| compound | space group | case | expt. | functional | remark | result |
|---|---|---|---|---|---|---|
| trigonal CsTlTiCl6 | P3m1, #156 | - | - | PET-MAD-S 1.6 (machine-learned potential) | - | enthalpy of formation -1.9 eV/atom |
| orthorhombic W3Mo4 | Fmmm, #69 | - | - | PBE | - | distance from W to its farthest first-shell neighbor 2.761 Å |
| Mn4Sn4O13 | F-43m | - | - | r²SCAN | - | largest local spin magnetic moment μ_spin 2.830 μB |
| InBiNb2S4Se4 | - | 2D sheet | - | PBE | - | IP 5.7 eV |
| NbSi5C6 | P3m1 | - | - | PET-OMat-S (machine-learned potential) | without LO-TO splitting | maximum zone-center phonon frequency (no LO-TO splitting) 866 cm-1 |
| orthorhombic Zn7SSe6 | Imm2, #44 | +2.4% uniaxial strain along [100] | - | Stillinger-Weber (force field) | - | V/N 23 Å3/atom |
| orthorhombic FeCoB2 | Pmn2_1, #31 | +3% biaxial strain in the (001) plane | - | PBEsol | - | magnetic moment 0.3 μB per atom |
| rhombohedral In3AlO6 | R3, #146 | +1.6% biaxial strain in the (0001) plane, other dimensions held | - | LDA | - | mean in-plane stress (negative in compression) 7.573 GPa |
| tetragonal NbZr2O6 | I4/mmm, #139 | - | - | PBE | - | V/N 11 Å3/atom |
| rhombohedral Sc4GaN5 | R-3m, #166 | - | - | PBE | - | calculated Eg 0.4 eV |
| monoclinic Si6C5Ge | Cm, #8 | +1.6% uniaxial strain along [001], other dimensions held | - | LDA | - | electronic density of states near the Fermi level (within about 0.4 eV) 0.086 states/eV per atom |
| NbVCSi | R3m | - | - | r2SCAN+D3(BJ) | doubtful: it includes the strain energy of another functional's geometry | enthalpy of formation -0.4 eV/atom |
| orthorhombic KLaRu2O6 | Amm2, #38 | +3% biaxial strain in the (001) plane | - | rev-vdW-DF2 | - | V/N 13 Å3/atom |
| trigonal ZrSi5C6 | P3m1, #156 | - | - | PET-OMAD-S (machine-learned potential) | doubtful: the cell is unstable against strain in DFT | C11 383.5 GPa; C12 105.1 GPa; C13 73.22 GPa; C33 446.1 GPa; C44 -307.8 GPa |
| tetragonal Zr3Ga2 | P4/mbm, #127 | on the lattice of Nb3Ga2 | - | PBE | - | average nearest-neighbour interatomic distance 2.567 Å; average distance from the Zr site to its first coordination shell 2.723 Å |
| SnGeS2 | P4mm | - | - | r2SCAN+rVV10 | - | electron band mass 0.30 m₀ |
| monoclinic GeSi2O6 | C2, #5 | -0.75% uniaxial strain along [001] | - | r²SCAN | doubtful | harmonic mean of the directional hole effective masses 3.402 m₀ |
| InGaSnO5 | P2/m | -1.5% biaxial strain in the (001) plane | - | PBE | - | V/N 13 Å3/atom |
| cubic GaAl3N4 | P-43m, #215 | - | - | PBE | - | harmonic mean of the directional hole effective masses 0.633 m₀ |
| rhombohedral FeCoNi2 | R-3m, #166 | -1.5% biaxial strain in the (0001) plane, other dimensions held | - | AM05 | - | electronic density of states near the Fermi level (within about 0.2 eV) 1.054 states/eV per atom; average Fermi velocity 3.077 10⁵ m/s; spin polarization near EF -59.63 %; largest local spin magnetic moment μ_spin 2.253 μB; E_strained − E_unstrained 8.357 meV/atom; mean in-plane stress (negative in compression) -8.722 GPa |
| tetragonal La3V3Tl2C2 | P-4m2, #115 | - | - | PBE | - | V/N 21 Å3/atom |
| HfZrS4 | P-3m1 | - | - | LDA (VWN) | - | harmonic mean of the directional hole effective masses 0.597 m₀ |
| trigonal ScBN2 | P3m1, #156 | - | - | PBE | doubtful | electron band mass 0.93 m₀ |
| tetragonal Nb5Ge3 | I4/mcm, #140 | -3% biaxial strain in the (110) plane | unstrained Nb5Ge3 (W5Si3 type, I4/mcm): density = 8.55 g/cm³ (X-ray density); unstrained Nb5Ge3 (α, Mo5Si3 type, I4/mcm): a = 10.148, c = 5.152 Å | PBE | - | unit-cell parameter a 6.681 Å; cell parameter along the c axis 11.70 Å; volumetric mass density 8.694 g cm⁻³; average nearest-neighbour interatomic distance 2.601 Å; shortest Ge–neighbor distance in the first coordination shell 2.513 Å; distance from Ge to its farthest first-shell neighbor 2.925 Å |
| 2H-SiC | - | -2% uniaxial strain along [1-100] | unstrained SiC (cubic, F-43m): smallest direct gap = 6.0 eV (300 K) | GW (G0W0 from LDA) | - | calculated lowest direct band-gap energy E_dir 4.974 eV |
| orthorhombic In2NAs | Pmn2_1, #31 | +1.2% biaxial strain in the (001) plane | - | PBE | - | V/N 22 Å3/atom |
| Au2InSb | P4/mmm | - | - | PBE | - | V/N 22 Å3/atom |
| PbFeZr2O6 | P4/mmm | on the lattice of PbCaZr2O6 | - | SCAN | doubtful: the run may have ended in a false, metastable or unconverged electronic or spin state | electronic density of states near the Fermi level (within about 0.2 eV) 0.527 states/eV per atom; spin polarization near EF -100 %; largest local spin magnetic moment μ_spin 3.669 μB |
| monoclinic AlTaO4 | P2/c, #13 | - | - | PBEsol | doubtful: it includes the strain energy of another functional's geometry | enthalpy of formation -3.0 eV/atom |
| pyrite-type RuS2 | Pa-3, #205 | at 6 GPa | - | r²SCAN | - | electron band mass 0.36 m₀ |
| LiYAgP2 | Pmmm | - | - | PBE | - | electronic density of states near the Fermi level (within about 0.2 eV) 0.387 states/eV per atom |
| tetragonal La2AgInSb4 | P-4m2, #115 | - | - | revPBE | - | electronic density of states near the Fermi level (within about 0.2 eV) 0.409 states/eV per atom |